Calculated properties

Ti$_{3}$V$_{2}$N$_{4}$ (titanium vanadium nitride) (space group C2/m)
functional: PET-OMat-S (machine-learned potential)
formation energy: -1.46 eV/atom

Nb$_{6}$InS$_{8}$ (niobium indium sulfide) (space group P3), Se-for-S substitution (site 4 of 4), 12.5% Se
functional: DFT-r2SCAN
density of states within about 0.4 eV of the Fermi level: 0.294 states/eV per atom

BaAuSbTe$_{3}$ (010) surface (space group P2$_{1}$/m), 6.7 Å film
functional: HSEsol
calculated band gap: 1.11 eV

CaLaAgTe3 (space group P21/m), (010) surface, 10.8 Å film
functional: HISS+SOC
remark: doubtful: it includes the strain energy of another functional's geometry
surface energy: 0.67 J/m2

Pt$_{2}$Ag intermetallic (space group P-3m1), (10-11) slab, 13.6 Å film
functional: rMS-RPBEl
calculated band gap: 0.00 eV

NiSiP$_{2}$ (space group P-4m2)
functional: DFT-r2SCAN
lattice constant a: 3.480 Å
lattice constant c: 5.514 Å

Au$_{2}$In intermetallic (space group Cmc2$_{1}$), Ge-for-In substitution, 1 in 12
functional: DFT-r2SCAN
density of states within about 0.4 eV of the Fermi level: 0.253 states/eV per atom

Y$_{2}$CoZn intermetallic (space group P4/mmm), neutral Zn monovacancy, 32-atom cell
functional: SOGGA
density of states within about 0.4 eV of the Fermi level: 0.812 states/eV per atom
spin polarisation near the Fermi level: -8.62 %
net spin moment of the cell: 4.599 μB
largest spin moment on one atom: 0.974 μB

Ti$_{3}$TaWC$_{5}$ (titanium tantalum tungsten carbide) (space group R3m), neutral C monovacancy (site 2 of 5), 40-atom cell
functional: DFT-r2SCAN
mean outward shift of the defect site's first shell of neighbours: 0.090 Å
largest shift of a host atom: 0.107 Å

BaPd2Ge (space group P63/mmc), (11-20) surface, 4.4 Å film
functional: DFT-r2SCAN
surface energy: 0.80 J/m2

Ba5Al5P (space group P-6m2)
functional: DFT-r2SCAN
lattice constant a: 5.947 Å
lattice constant c: 11.01 Å

Mg$_{3}$La$_{2}$Pd$_{2}$ intermetallic (space group C2/m)
functional: r2SCAN+SOC
density of states within about 0.2 eV of the Fermi level: 0.601 states/eV per atom

LuHOSe (100) surface (space group P2$_{1}$/m), 5.1 Å film
functional: optPBE-vdW
electron affinity: 3.15 eV

behoite (BeH$_{2}$O$_{2}$), As-for-O substitution (site 2 of 2), 1 in 16
functional: MS-B86bl
remark: doubtful: the result may have an error that comes from the set-up or the analysis
largest spin moment on one atom: 0.384 μB

SrCuAuSn2 (space group P1)
functional: SevenNet-0 (machine-learned potential)
volume: 24.5 Å³/atom

Ti2Ta2C3 (space group P-1)
functional: r2SCAN+SOC
density of states within about 0.4 eV of the Fermi level: 0.324 states/eV per atom